compound, symmetry, system, theory, remark, "Δρ_0,avg/c in the dilute limit [μΩ cm per at.%]"
Ta2Si, I4/mcm, Ta vacancy, LAK + defect scattering theory, not checked against measurements; spin-orbit coupling would change it, 59.1